DFT results

orthorhombic Mo2S3Se [Pmn21, No. 31], (010) biaxial strain, ε = -1.5%
functional: HSE06@PBE
calculated smallest direct gap: 1.550 eV

tetragonal LaFeSi [P4/nmm, No. 129], ε_[001] = -3%, uniaxial
functional: SevenNet-0 (machine-learned potential)
energy difference ΔE with respect to the unstrained lattice: 2.625 meV/atom
uniaxial tensile stress (negative in compression): -1.417 GPa

monoclinic Ta2NbWO8 [C2/m, No. 12], (001) biaxial strain, ε = +1.2%
functional: AM05
density of states N(E) averaged over approximately E_F ± 0.4 eV: 0.476 states/eV per atom

trigonal VNbN [P3m1, No. 156]
functional: PBE
remark: doubtful: it includes the strain energy of another functional's geometry
formation energy per atom: -0.83 eV atom⁻¹